DFT results

[vdW-DF-cx] MgCu2GeTe4 (I-42m): G_VRH = 17.73 GPa, Young's modulus (Voigt–Reuss–Hill average) = 47.55 GPa, C11 = 65.96 GPa, C12 = 44.35 GPa, C13 = 41.58 GPa, C33 = 61.58 GPa
[r2SCAN+rVV10] Sc2Te2S (R-3m, #166) (remark: doubtful: it includes the strain energy of another functional's geometry): formation energy from the elements = -1.6 eV atom⁻¹
[r2SCAN meta-GGA] strontium hafnium selenide (SrHfSe3) (P-1, #2): theoretical band-gap energy = 0.7 eV
[r2SCAN meta-GGA] Mg2ZrIn5 (C222): average DOS within approximately ±0.4 eV of the Fermi level = 0.444 states/eV per atom, frequency of the highest optical mode at Γ in the computed cell = 203.4 cm^-1
[DFT (PBEsol)] Ca2Bi2AlBO8 (Cm, #8) (remark: doubtful): reciprocal of the direction-averaged inverse hole effective mass = 1.714 mₑ
[r2SCAN meta-GGA] YSc2In3Te6 (C2/m, #12): V/N = 32 Å³/atom
[SG4] CdSiF6 (R-3, #148): CBM effective mass = 0.61 mₑ
[SCAN] wakefieldite (yttrium orthovanadate) (remark: doubtful: it includes the strain energy of another functional's geometry): formation energy from the elements = -3.4 eV atom⁻¹